Calculated properties

We ran r²SCAN+rVV10 on C4H6CdO6 (P-1) and found that its main component V_zz of the EFG tensor at Cd is 7.94 ×10²¹ V/m² and its EFG asymmetry (Cd) is 0.23.